Within r2SCAN+rVV10, an N atom (in C9H23HfN2O; bonded to 2 C and Hf; one of 2 alike) of the adsorbed product of the step O-Hf(NEtMe)3* + iPrOH → O-Hf(NEtMe)2(OiPr)* + HNEtMe (earlier: Hf(NEtMe)4 binds at O-H and loses NEtMe as HNEtMe) on α-cristobalite SiO2(101) with 4.9 Q³ silanols/nm² (coverage 0.61 × 10¹⁴ cm⁻²) (remark: the product may have lower forms) is found to have a minimum N–C bond length of 1.45 Å, a longest N–C bond length of 1.46 Å, a r(N-Hf) of 2.02 Å and a z coordinate relative to the highest non-hydrogen atom of the slab without adsorbate of 2.7 Å.